DFT results

a gallium dangling bond back-bonded to three nitrogen atoms near the interface of Si<sub>3</sub>N<sub>4</sub> on polar Al<sub>0.25</sub>Ga<sub>0.75</sub>N faces (Al<sub>0.25</sub>Ga<sub>0.75</sub>N side of interface 1 with Si<sub>3</sub>N<sub>4</sub> (Al<sub>0.25</sub>Ga<sub>0.75</sub>N(0001), metal polarity), distance 0.6 Å) was studied in HSE06 (remark: one site in one model; a metastable level; this method failed its lab check on Si and SiC), where its vertical level above valence band of Al0.25Ga0.75N (charge +1 to 0) equals 4.10 eV, its relaxation energy after the vertical transition (charge +1 to 0) equals 1.21 eV, its vertical level above valence band of Al0.25Ga0.75N (charge 0 to +1) equals 1.63 eV, its relaxation energy after the vertical transition (charge 0 to +1) equals 1.26 eV and its mass-weighted displacement ΔQ between the charge states (+1/0) equals 4.5 amu^½ Å.
the H interstitial at SiO<sub>2</sub>/polar Al<sub>0.25</sub>Ga<sub>0.75</sub>N interfaces (4.8 Å into the Al0.25Ga0.75N from interface 2, the N face, (000-1), of Al0.25Ga0.75N against SiO2, bonded to 1 N at charge +1, bonded to 2 Al + 1 Ga at charge -1) was studied in HSE06 (remark: one site in one model; a metastable level; this method missed its lab check), where its vertical level above valence band of Al0.25Ga0.75N (charge 0 to -1) equals 3.21 eV, its relaxation energy after the vertical transition (charge 0 to -1) equals 1.32 eV, its vertical level above valence band of Al0.25Ga0.75N (charge -1 to 0) equals 0.83 eV, its relaxation energy after the vertical transition (charge -1 to 0) equals 1.06 eV and its mass-weighted displacement ΔQ between the charge states (0/-1) equals 2.2 amu^½ Å.